Relaxed structures from a DFT study of interstitial O near the interface of SiO2 on the polar faces of 4H-SiC

They can include metastable forms and reference structures, such as a clean host or a free molecule. Learned potentials proposed many of the starting structures, and made any amorphous part.

A periodic cell (C91H8O64Si120), relaxed in r2SCAN:
283
Lattice="11.0972 0 0 -0.4268 11.089 0 -0.8096 0.6209 25.9901" pbc="T T T"
Si 0.967 3.957 0.418
C 2.033 2.447 0.505
C 4.083 4.703 0.519
C 4.976 1.65 0.643
C 6.184 6.894 0.706
C 3.229 7.707 0.652
C 8.301 9.048 0.705
C 2.32 10.61 0.734
C 10.866 0.12 0.763
C 7.941 1.012 0.801
C 7.027 3.918 0.82
O 1.37 5.663 0.769
C 9.226 6.06 0.773
C 0.217 8.218 0.831
C 5.323 9.848 0.786
C 9.909 3.006 0.919
Si 3.697 2.934 1.21
Si 1.461 0.76 1.32
Si 5.77 5.167 1.32
Si 2.937 6.002 1.269
Si 7.897 7.333 1.335
Si 4.924 8.137 1.348
Si 7.043 10.325 1.296
Si 6.614 2.196 1.385
Si 8.752 4.338 1.448
Si 1.903 8.858 1.35
Si 10.022 9.483 1.376
Si 4.044 11.07 1.357
Si 9.607 1.321 1.543
Si -0.176 6.458 1.476
C -0.129 3.904 1.757
C 3.608 2.928 3.129
C 1.465 0.721 3.215
C 0.491 3.618 3.192
C 5.723 5.145 3.215
C 2.781 5.887 3.153
C 7.89 7.332 3.229
C 4.889 8.097 3.23
C 1.912 8.839 3.235
C 7.032 10.32 3.21
C 4.032 11.061 3.237
C 6.579 2.173 3.262
C 8.691 4.386 3.312
C -0.204 6.574 3.308
C 10.008 9.537 3.258
C 9.581 1.385 3.365
Si 2.278 4.138 3.745
Si 3.176 1.209 3.837
Si 5.296 3.418 3.848
Si 6.603 8.585 3.848
Si 6.167 0.447 3.871
Si 0.187 1.918 3.905
Si 8.283 2.655 3.912
Si 10.407 4.859 3.906
Si 7.426 5.619 3.881
Si 4.464 6.37 3.862
Si 1.499 7.107 3.866
Si 9.596 7.818 3.887
Si 3.612 9.335 3.87
Si 0.622 10.066 3.862
Si 8.723 10.754 3.917
C 3.177 1.196 5.746
C 5.297 3.407 5.749
C 2.307 4.143 5.687
C 6.59 8.582 5.748
C 6.165 0.436 5.763
C 0.193 1.922 5.787
C 8.287 2.653 5.79
C 10.421 4.881 5.794
C 7.429 5.623 5.769
C 4.449 6.367 5.751
C 1.487 7.101 5.756
C 9.583 7.829 5.774
C 3.607 9.327 5.765
C 0.62 10.062 5.764
C 8.719 10.768 5.794
Si 1.475 0.697 6.4
Si 9.573 1.415 6.393
Si 6.575 2.16 6.387
Si 3.591 2.919 6.371
Si 0.618 3.654 6.378
Si 8.717 4.386 6.392
Si 5.722 5.133 6.38
Si 2.748 5.86 6.374
Si -0.225 6.599 6.385
Si 7.864 7.349 6.379
Si 4.883 8.09 6.386
Si 1.904 8.826 6.392
Si 10.011 9.552 6.404
Si 7.011 10.296 6.408
Si 4.03 11.051 6.393
C 1.475 0.693 8.294
C 9.574 1.412 8.267
C 6.574 2.149 8.271
C 3.602 2.91 8.28
C 0.638 3.649 8.262
C 8.723 4.378 8.269
C 5.721 5.132 8.261
C 2.752 5.857 8.278
C -0.216 6.606 8.262
C 7.861 7.355 8.254
C 4.884 8.087 8.278
C 1.903 8.82 8.284
C 10.012 9.556 8.29
C 7.011 10.301 8.299
C 4.029 11.044 8.292
Si 9.16 6.135 8.844
Si 7.87 0.939 8.926
Si 4.874 1.676 8.943
Si 1.903 2.423 8.93
Si 10.035 3.127 8.863
Si 6.988 3.878 8.855
Si 4.027 4.628 8.925
Si 1.048 5.366 8.919
Si 6.162 6.853 8.903
Si 3.184 7.585 8.921
Si 0.196 8.322 8.915
Si 8.296 9.068 8.916
Si 5.304 9.807 8.933
Si 2.327 10.545 8.923
Si -0.666 11.287 8.918
C 10.05 3.113 10.726
C 6.983 3.866 10.706
C 9.161 6.138 10.693
C 7.877 0.942 10.839
C 1.906 2.427 10.84
C 4.035 4.627 10.835
C 1.05 5.361 10.832
C 6.165 6.849 10.8
C 3.191 7.585 10.83
C 0.193 8.315 10.806
C 8.297 9.064 10.812
C 5.308 9.804 10.838
C 2.325 10.543 10.814
C -0.668 11.293 10.812
C 4.877 1.67 10.876
Si 8.731 4.372 11.121
Si 1.472 0.694 11.425
Si 5.769 5.11 11.406
Si -0.257 6.579 11.414
Si 7.882 7.318 11.407
Si 1.897 8.817 11.434
Si 10.014 9.562 11.415
Si 9.587 1.444 11.469
Si 6.603 2.181 11.466
Si 3.599 2.919 11.512
Si 0.603 3.639 11.472
Si 2.763 5.862 11.468
Si 4.9 8.079 11.477
Si 7.021 10.297 11.455
Si 4.019 11.018 11.491
C 8.74 4.353 12.846
C 1.479 0.692 13.285
C 5.816 5.095 13.287
C -0.283 6.549 13.317
C 7.902 7.286 13.304
C 1.882 8.812 13.312
C 10.018 9.574 13.286
C 7.024 10.293 13.344
C 6.62 2.189 13.402
C 0.567 3.641 13.429
C 2.785 5.875 13.376
C 4.921 8.071 13.422
C 4.021 10.996 13.415
C 9.586 1.467 13.453
C 3.585 2.935 13.478
Si 7.637 5.454 13.819
Si 8.357 2.894 13.904
Si 10.197 4.809 13.874
Si 4.557 6.314 13.941
Si 1.423 7.088 13.916
Si 9.598 7.83 13.868
Si 0.621 10.059 13.906
Si 6.171 0.438 13.977
Si 3.165 1.161 13.983
Si 0.229 1.888 14.015
Si 5.35 3.427 13.98
Si 6.665 8.541 13.984
Si 3.561 9.232 14.05
Si 8.731 10.792 13.953
Si 2.252 4.209 14.056
C 8.719 4.423 15.171
H 1.264 7.162 15.364
O 9.543 7.959 15.5
O 6.064 0.418 15.593
O 2.963 1.036 15.618
O 5.518 3.637 15.614
O 4.802 6.181 15.572
O 6.993 8.576 15.619
O 0.676 10.222 15.555
O 8.736 10.531 15.588
O 0.439 1.671 15.678
O 2.012 4.489 15.676
O 3.344 8.957 15.671
Si 1.538 0.551 16.248
Si 8.492 9.018 16.155
H 8.699 4.464 16.257
Si 5.203 4.931 16.537
H 10.422 1.746 17.093
Si 2.419 5.145 17.108
O 2.456 6.76 17.108
Si 3.103 8.252 17.128
Si 6.244 0.727 17.152
O 7.468 1.766 17.312
O 3.9 4.588 17.431
O 6.299 5.297 17.663
O 8.769 8.956 17.723
O 4.908 1.431 17.755
O 4.564 8.174 17.806
O 10.036 1.51 17.95
O 6.111 10.389 17.878
O 1.224 11.497 17.852
O 2.119 9.109 18.088
O 1.52 4.584 18.331
Si 8.626 2.129 18.379
O 8.737 3.752 18.509
O 8.976 6.46 18.69
Si 5.605 9.057 18.656
Si 8.416 7.965 18.948
Si 1.502 10.322 18.964
Si 4.596 2.206 19.146
O 6.804 8.052 19.069
O 3.035 2.596 19.264
Si 5.917 5.035 19.259
O 5.534 3.474 19.398
Si 8.732 5.054 19.475
Si 1.922 3.692 19.636
O 0.109 9.976 19.701
O 8.189 1.419 19.77
H 4.865 5.919 19.75
O 4.883 9.555 20.002
O 7.264 5.22 20.141
O 0.572 2.957 20.151
O 2.536 10.682 20.181
O 5.008 1.166 20.305
O 9.089 8.536 20.288
O 9.838 4.824 20.626
Si 4.087 10.77 20.685
O 2.474 4.641 20.863
Si -0.976 9.64 20.851
Si 8.706 1.128 21.267
Si -0.468 3.551 21.252
O 9.274 10.937 21.317
O 9.581 2.425 21.709
O 1.061 6.664 21.771
O -0.239 8.965 22.135
O 7.39 0.903 22.201
Si 1.682 5.214 22.163
O 4.533 10.681 22.243
O 0.465 4.154 22.447
Si 0.175 7.557 22.792
Si 5.657 11.535 23.062
O 9.934 6.68 23.154
O 2.545 5.486 23.512
O 5.305 1.637 23.795
O 8.427 4.409 24.113
O 1.109 7.788 24.119
O 2.742 1.513 24.314
O 9.691 2.086 24.343
O 4.119 3.717 24.268
Si 9.419 5.705 24.329
O 5.107 6.014 24.306
O 3.923 8.178 24.282
O 6.702 8.258 24.298
O 2.273 10.048 24.283
O 8.726 10.408 24.335
O 6.168 10.663 24.312
O 0.001 11.368 24.311
Si 3.71 5.206 24.61
Si 4.149 2.205 24.746
Si 5.331 7.537 24.83
Si 2.413 8.523 24.776
Si 7.337 9.696 24.845
Si 10.049 0.594 24.887
O -0.359 4.945 24.925
Si 1.507 11.321 24.874
Si 8.699 3.127 25.115
O 8.676 6.753 25.327
O 7.396 2.118 25.406
H 1.449 2.821 25.449
H 6.268 4.532 25.716
H -0.626 8.796 25.725
H 4.486 10.46 25.683

A periodic cell (C91H8O64Si120, charge +2), relaxed in HSE06:
283
Lattice="11.0972 0 0 -0.4268 11.089 0 -0.8096 0.6209 25.9901" pbc="T T T"
C 10.792 3.73 0.255
C 9.656 2.975 0.434
C 4.044 4.686 0.556
C 10.85 0.169 0.724
C 7.866 1.001 0.746
C 4.953 1.638 0.652
C 9.242 6.022 0.741
C 6.169 6.887 0.712
C 3.164 7.67 0.667
C 8.27 9.052 0.699
C 2.296 10.612 0.745
C 1.978 2.47 0.789
C 6.97 3.909 0.81
C 0.209 8.31 0.782
C 5.282 9.831 0.785
O 1.236 5.522 1.091
Si 3.718 2.922 1.282
Si 5.727 5.179 1.347
Si 2.902 5.974 1.331
Si 6.998 10.314 1.308
Si 1.456 0.723 1.383
Si 9.576 1.358 1.419
Si 6.573 2.177 1.407
Si 8.639 4.363 1.413
Si -0.193 6.644 1.439
Si 7.875 7.35 1.355
Si 4.892 8.121 1.361
Si 1.903 8.881 1.372
Si 9.982 9.539 1.366
Si 4.023 11.066 1.371
Si 0.974 3.823 1.52
C 1.482 0.718 3.25
C 3.657 2.937 3.193
C 5.753 5.152 3.23
C 2.829 5.902 3.213
C 7.902 7.347 3.228
C 4.902 8.111 3.236
C 1.918 8.851 3.243
C 10.018 9.566 3.24
C 7.044 10.341 3.203
C 4.042 11.067 3.245
C 9.613 1.449 3.261
C 6.601 2.184 3.268
C 0.668 3.689 3.286
C 8.765 4.374 3.251
C -0.206 6.615 3.267
Si 6.178 0.456 3.887
Si 3.204 1.212 3.88
Si 0.224 1.934 3.903
Si 8.31 2.657 3.902
Si 5.34 3.425 3.893
Si 2.419 4.177 3.902
Si 10.458 4.899 3.907
Si 7.462 5.631 3.877
Si 4.508 6.396 3.902
Si 1.525 7.125 3.885
Si 9.596 7.855 3.896
Si 6.615 8.606 3.86
Si 3.626 9.345 3.892
Si 0.632 10.073 3.891
Si 8.742 10.796 3.887
C 6.615 8.596 5.744
C 6.185 0.446 5.763
C 3.203 1.206 5.767
C 0.216 1.939 5.771
C 8.319 2.662 5.768
C 5.336 3.415 5.771
C 2.373 4.161 5.769
C 10.463 4.887 5.766
C 7.47 5.625 5.751
C 4.488 6.382 5.772
C 1.511 7.108 5.758
C 9.608 7.844 5.765
C 3.628 9.335 5.772
C 0.64 10.068 5.771
C 8.746 10.797 5.761
Si 1.498 0.706 6.413
Si 9.599 1.43 6.395
Si 6.607 2.164 6.4
Si 3.64 2.918 6.424
Si 0.658 3.662 6.397
Si 8.75 4.389 6.39
Si 5.759 5.142 6.398
Si 2.789 5.885 6.419
Si -0.198 6.615 6.39
Si 7.889 7.36 6.38
Si 4.911 8.107 6.406
Si 1.926 8.837 6.409
Si 10.03 9.571 6.406
Si 7.038 10.311 6.408
Si 4.055 11.057 6.415
C 7.883 7.36 8.242
C 1.496 0.702 8.291
C 9.598 1.419 8.255
C 6.603 2.152 8.268
C 3.635 2.912 8.302
C 0.664 3.656 8.261
C 8.752 4.383 8.252
C 5.751 5.14 8.262
C 2.78 5.873 8.296
C -0.193 6.609 8.25
C 4.909 8.097 8.282
C 1.925 8.827 8.285
C 10.029 9.565 8.279
C 7.037 10.309 8.288
C 4.054 11.05 8.296
Si 9.182 6.14 8.839
Si 7.897 0.944 8.931
Si 1.928 2.428 8.943
Si 10.06 3.131 8.864
Si 7.013 3.882 8.855
Si 4.055 4.636 8.942
Si 1.071 5.373 8.929
Si 6.186 6.86 8.91
Si 3.209 7.597 8.938
Si 0.215 8.329 8.913
Si 8.316 9.073 8.915
Si 5.33 9.814 8.942
Si 2.349 10.553 8.929
Si -0.645 11.294 8.92
Si 4.904 1.678 8.963
C 10.071 3.113 10.715
C 7.002 3.867 10.695
C 9.18 6.14 10.677
C 7.898 0.943 10.831
C 1.925 2.431 10.837
C 4.057 4.63 10.836
C 1.07 5.362 10.826
C 6.184 6.851 10.795
C 3.211 7.59 10.831
C 0.21 8.316 10.792
C 8.313 9.066 10.799
C 5.327 9.807 10.835
C 2.343 10.547 10.807
C -0.651 11.296 10.802
C 4.899 1.671 10.878
Si 8.751 4.373 11.106
Si 1.488 0.696 11.422
Si 5.791 5.112 11.406
Si -0.24 6.58 11.408
Si 7.901 7.319 11.4
Si 1.912 8.82 11.429
Si 10.03 9.563 11.405
Si 9.605 1.445 11.47
Si 6.625 2.183 11.467
Si 3.618 2.919 11.518
Si 0.62 3.641 11.473
Si 2.782 5.863 11.471
Si 4.919 8.081 11.482
Si 7.039 10.299 11.453
Si 4.036 11.018 11.494
C 8.757 4.351 12.825
C 1.49 0.691 13.274
C 5.836 5.093 13.279
C -0.268 6.545 13.299
C 7.918 7.282 13.287
C 1.892 8.809 13.295
C 10.031 9.572 13.266
C 7.037 10.293 13.335
C 9.598 1.466 13.438
C 6.638 2.188 13.391
C 0.579 3.638 13.417
C 2.8 5.871 13.369
C 4.936 8.067 13.416
C 4.03 10.992 13.407
C 3.598 2.932 13.472
Si 7.656 5.45 13.802
Si 9.614 7.827 13.849
Si 8.373 2.895 13.886
Si 10.21 4.806 13.855
Si 4.573 6.308 13.937
Si 1.435 7.085 13.902
Si 0.631 10.057 13.889
Si 8.745 10.786 13.941
Si 6.18 0.438 13.969
Si 3.173 1.156 13.98
Si 0.24 1.884 14.007
Si 5.365 3.425 13.971
Si 6.682 8.538 13.97
Si 3.567 9.225 14.042
Si 2.262 4.206 14.052
C 8.737 4.421 15.141
H 1.269 7.156 15.348
O 9.563 7.952 15.476
O 0.677 10.214 15.53
O 6.048 0.431 15.58
O 2.957 1.026 15.609
O 5.526 3.629 15.599
O 4.811 6.161 15.563
O 7.014 8.565 15.596
O 8.752 10.517 15.569
O 0.438 1.658 15.665
O 2.005 4.475 15.666
O 3.324 8.937 15.652
Si 8.51 9.005 16.132
Si 1.532 0.536 16.232
H 8.721 4.462 16.226
Si 5.197 4.91 16.53
Si 6.227 0.716 17.142
H 10.415 1.741 17.086
Si 2.411 5.124 17.101
O 2.438 6.735 17.083
Si 3.072 8.228 17.105
O 7.455 1.748 17.298
O 3.891 4.565 17.416
O 6.28 5.254 17.673
O 8.776 8.922 17.7
O 4.904 1.413 17.778
O 4.533 8.159 17.776
O 6.093 10.369 17.841
O 1.198 11.458 17.837
O 10.025 1.51 17.939
O 2.072 9.066 18.064
O 1.527 4.577 18.344
Si 8.609 2.109 18.361
O 8.713 3.727 18.519
Si 5.59 9.033 18.606
O 8.957 6.43 18.689
Si 8.394 7.936 18.914
Si 1.463 10.277 18.942
O 6.785 8.028 19.017
Si 4.574 2.18 19.167
O 3.015 2.583 19.291
Si 5.884 5.003 19.262
O 5.506 3.445 19.437
Si 8.695 5.031 19.472
Si 1.902 3.678 19.645
O 8.167 1.378 19.742
H 4.832 5.891 19.749
O 0.083 9.948 19.72
O 4.874 9.525 19.955
O 7.232 5.201 20.144
O 0.546 2.956 20.163
O 2.506 10.619 20.156
O 4.953 1.126 20.329
O 9.045 8.509 20.268
O 9.786 4.799 20.645
Si 4.053 10.709 20.643
Si 10.07 9.607 20.835
O 2.417 4.608 20.912
Si 8.661 1.09 21.236
Si -0.517 3.521 21.242
O 9.216 10.892 21.328
O 9.544 2.381 21.688
O 0.991 6.61 21.837
O -0.332 8.91 22.148
O 7.331 0.903 22.179
Si 1.61 5.153 22.2
O 4.514 10.565 22.201
O 0.373 4.115 22.493
Si 0.097 7.522 22.811
Si 5.583 11.487 22.993
O 9.85 6.629 23.205
O 2.454 5.398 23.576
O 5.125 1.55 23.682
O 8.184 4.34 23.832
O 9.335 1.943 24.242
Si 9.095 5.659 24.21
O 1.019 7.776 24.154
O 4.187 3.724 24.32
O 5.023 6.035 24.318
O 3.845 8.203 24.315
O 6.616 8.277 24.287
O 2.162 10.061 24.311
O 6.143 10.692 24.289
O -0.065 11.474 24.298
O 2.636 1.596 24.391
O 8.713 10.322 24.361
Si 3.658 5.182 24.63
Si 4.106 2.195 24.731
Si 8.235 2.988 24.787
Si 5.256 7.553 24.828
Si 2.328 8.529 24.781
Si 7.272 9.696 24.827
Si 9.537 11.66 24.845
Si 1.434 11.365 24.882
O -0.785 4.964 25.15
O 6.992 2.052 25.323
O 8.354 6.604 25.304
H 1.101 3.147 25.686
H 6.167 4.539 25.707
H -0.617 8.905 25.678
H 4.458 10.454 25.681

A periodic cell (C91H8O64Si120, charge +2), relaxed in HSE06:
283
Lattice="11.0972 0 0 -0.4268 11.089 0 -0.8096 0.6209 25.9901" pbc="T T T"
Si 1.065 4.026 0.364
C 2.044 2.466 0.518
C 4.069 4.709 0.52
C 4.976 1.654 0.649
C 6.208 6.886 0.711
C 3.217 7.707 0.656
C 8.305 9.045 0.71
C 2.324 10.638 0.749
C 10.851 0.156 0.78
C 7.931 1.003 0.803
C 7.038 3.895 0.791
C 9.319 6.028 0.789
C 0.232 8.322 0.807
C 5.315 9.844 0.789
O 1.297 5.659 0.88
C 9.953 2.969 1.004
Si 3.715 2.935 1.222
Si 1.457 0.762 1.348
Si 5.769 5.172 1.321
Si 2.94 6.018 1.301
Si 7.031 10.31 1.308
Si 6.603 2.175 1.396
Si 7.913 7.337 1.358
Si 4.929 8.132 1.355
Si 1.93 8.899 1.366
Si 10.002 9.529 1.391
Si 4.049 11.077 1.372
Si 8.692 4.357 1.462
Si -0.157 6.662 1.473
Si 9.561 1.27 1.597
C 0.01 3.523 1.708
C 3.601 2.927 3.13
C 0.46 3.563 3.096
C 1.457 0.735 3.232
C 5.726 5.139 3.208
C 2.785 5.894 3.164
C 7.894 7.332 3.237
C 4.888 8.093 3.231
C 1.912 8.849 3.239
C 7.024 10.314 3.213
C 4.03 11.064 3.244
C 6.573 2.173 3.262
C 8.694 4.385 3.298
C -0.193 6.582 3.289
C 10.006 9.541 3.265
C 9.555 1.363 3.398
Si 2.306 4.152 3.751
Si 6.162 0.441 3.888
Si 3.177 1.206 3.86
Si 8.266 2.64 3.935
Si 5.294 3.417 3.864
Si 10.373 4.889 3.914
Si 7.417 5.628 3.895
Si 4.474 6.372 3.876
Si 1.516 7.121 3.885
Si 9.588 7.83 3.908
Si 6.597 8.584 3.863
Si 3.617 9.337 3.886
Si 0.62 10.068 3.885
Si 0.148 1.87 3.951
Si 8.703 10.731 3.951
C 3.177 1.191 5.75
C 5.297 3.402 5.747
C 2.304 4.136 5.67
C 4.454 6.361 5.75
C 6.59 8.576 5.747
C 6.166 0.431 5.765
C 0.188 1.914 5.797
C 8.284 2.647 5.791
C 10.44 4.861 5.761
C 7.435 5.615 5.764
C 1.493 7.1 5.753
C 9.589 7.819 5.774
C 3.61 9.322 5.766
C 0.62 10.057 5.769
C 8.716 10.756 5.808
Si 1.48 0.688 6.418
Si 9.564 1.404 6.412
Si 6.569 2.152 6.401
Si 3.594 2.911 6.381
Si 0.631 3.64 6.39
Si 8.715 4.374 6.396
Si 5.723 5.127 6.39
Si 2.753 5.856 6.381
Si -0.212 6.599 6.388
Si 7.864 7.345 6.388
Si 4.885 8.086 6.398
Si 1.909 8.826 6.406
Si 10.013 9.546 6.422
Si 7.006 10.287 6.427
Si 4.032 11.045 6.407
C -0.212 6.594 8.247
C 7.863 7.349 8.247
C 1.476 0.687 8.293
C 9.573 1.404 8.267
C 6.575 2.142 8.267
C 3.603 2.906 8.272
C 0.642 3.643 8.253
C 8.732 4.374 8.254
C 5.725 5.127 8.254
C 2.754 5.85 8.269
C 4.886 8.081 8.274
C 1.905 8.814 8.281
C 10.014 9.548 8.29
C 7.009 10.294 8.3
C 4.03 11.039 8.29
Si 9.163 6.131 8.841
Si 7.869 0.933 8.935
Si 1.907 2.417 8.935
Si 10.039 3.119 8.863
Si 6.99 3.872 8.852
Si 4.03 4.622 8.928
Si 1.052 5.358 8.922
Si 6.164 6.847 8.907
Si 3.187 7.578 8.924
Si 0.199 8.315 8.917
Si 8.296 9.062 8.922
Si 5.304 9.801 8.942
Si 2.33 10.539 8.93
Si -0.665 11.28 8.925
Si 4.875 1.67 8.951
C 10.056 3.105 10.713
C 6.986 3.86 10.691
C 9.165 6.133 10.678
C 7.878 0.936 10.832
C 1.908 2.423 10.83
C 4.038 4.621 10.823
C 1.054 5.354 10.82
C 6.168 6.844 10.79
C 3.194 7.578 10.82
C 0.196 8.306 10.795
C 8.297 9.058 10.803
C 5.308 9.798 10.832
C 2.328 10.537 10.807
C -0.667 11.287 10.804
C 4.878 1.665 10.868
Si 8.735 4.367 11.104
Si 1.473 0.688 11.419
Si 5.773 5.105 11.398
Si -0.255 6.572 11.409
Si 7.885 7.311 11.401
Si 1.9 8.81 11.429
Si 10.016 9.554 11.408
Si 9.588 1.438 11.469
Si 6.606 2.177 11.463
Si 3.601 2.914 11.511
Si 0.605 3.633 11.469
Si 2.767 5.855 11.463
Si 4.902 8.073 11.476
Si 7.022 10.292 11.453
Si 4.022 11.012 11.492
C 8.744 4.346 12.822
C 1.48 0.688 13.269
C 5.822 5.09 13.27
C -0.28 6.54 13.301
C 7.906 7.277 13.287
C 1.884 8.805 13.297
C 10.021 9.567 13.269
C 7.025 10.288 13.332
C 9.587 1.462 13.436
C 6.623 2.186 13.386
C 0.568 3.635 13.413
C 2.789 5.869 13.358
C 4.924 8.065 13.407
C 4.022 10.991 13.406
C 3.586 2.931 13.463
Si 7.642 5.445 13.799
Si 8.359 2.89 13.883
Si 10.197 4.801 13.853
Si 4.561 6.308 13.927
Si 1.426 7.08 13.902
Si 9.601 7.822 13.852
Si 0.623 10.055 13.891
Si 8.734 10.782 13.939
Si 6.174 0.436 13.971
Si 3.165 1.157 13.972
Si 0.23 1.881 14.002
Si 5.353 3.424 13.967
Si 2.252 4.206 14.044
Si 6.67 8.534 13.969
Si 3.562 9.224 14.043
C 8.723 4.416 15.138
H 1.267 7.15 15.349
O 9.548 7.949 15.479
O 0.678 10.22 15.532
O 6.072 0.434 15.584
O 2.957 1.035 15.599
O 5.522 3.639 15.592
O 4.806 6.172 15.551
O 7.002 8.567 15.595
O 8.742 10.517 15.566
O 0.435 1.663 15.658
O 2.005 4.494 15.656
O 3.342 8.946 15.657
Si 8.497 9.006 16.134
Si 1.534 0.547 16.228
H 8.706 4.456 16.222
Si 5.199 4.926 16.521
Si 6.239 0.734 17.147
H 10.421 1.763 17.087
Si 2.416 5.147 17.088
O 2.455 6.76 17.084
Si 3.094 8.251 17.118
O 7.468 1.762 17.319
O 3.893 4.583 17.405
O 4.909 1.445 17.749
O 6.286 5.288 17.653
O 8.766 8.942 17.701
O 4.545 8.192 17.814
O 1.22 11.489 17.829
O 10.038 1.536 17.944
O 6.091 10.397 17.87
O 2.097 9.099 18.069
O 1.523 4.594 18.318
Si 8.626 2.144 18.371
O 8.727 3.765 18.5
O 8.97 6.465 18.704
Si 5.598 9.065 18.653
Si 8.408 7.971 18.934
Si 1.498 10.318 18.942
Si 4.585 2.216 19.136
O 6.799 8.065 19.059
Si 5.896 5.041 19.245
O 3.023 2.599 19.262
O 5.508 3.486 19.406
Si 8.709 5.058 19.471
Si 1.917 3.7 19.618
H 4.848 5.933 19.731
O 0.113 9.992 19.701
O 8.205 1.448 19.776
O 4.902 9.564 20.013
O 0.567 2.981 20.148
O 7.242 5.224 20.132
O 2.539 10.67 20.157
O 4.992 1.175 20.298
O 9.083 8.554 20.272
O 9.797 4.814 20.641
Si 4.082 10.777 20.663
Si -0.983 9.654 20.828
O 2.466 4.65 20.854
Si -0.479 3.556 21.242
Si 8.714 1.138 21.261
O 9.267 10.939 21.324
O 9.6 2.416 21.74
O 1.066 6.678 21.782
Si 1.674 5.216 22.141
O -0.252 8.977 22.127
O 7.399 0.918 22.211
O 4.52 10.707 22.235
O 0.45 4.175 22.443
Si 0.176 7.581 22.773
Si 5.655 11.542 23.037
O 9.933 6.706 23.17
O 2.534 5.476 23.512
O 5.319 1.63 23.828
O 1.099 7.812 24.122
O 8.422 4.428 24.178
O 2.73 1.541 24.337
O 4.14 3.726 24.294
Si 9.417 5.729 24.319
O 5.109 6.019 24.319
O 3.922 8.178 24.307
O 6.714 8.258 24.317
O 2.288 10.066 24.317
O 6.161 10.661 24.299
O 9.741 2.124 24.384
O 8.721 10.435 24.366
O 0.001 11.369 24.35
Si 3.707 5.214 24.586
Si 4.154 2.209 24.742
Si 5.336 7.543 24.826
Si 2.41 8.532 24.77
Si 7.327 9.711 24.838
Si 10.051 0.609 24.899
O -0.362 4.968 24.933
Si 1.513 11.337 24.884
Si 8.717 3.127 25.125
O 7.446 2.109 25.448
O 8.7 6.748 25.366
H 1.419 2.815 25.459
H 6.26 4.516 25.688
H -0.615 8.89 25.705
H 4.488 10.463 25.686
